Computed values

| Formula | Symmetry | System | Functional | Result |
|---|---|---|---|---|
| ZrNBr | Pmmn | +0.8% biaxial strain in the (001) plane | PBE+D3(BJ) | E(ε) − E(0) 1.549 meV atom⁻¹; ⟨σ<sub>∥</sub>⟩ (tension positive) 1.505 GPa |
| Pb3Sn2S2Se3 | R3m | - | PBE | atomic volume 28.3 A^3/atom |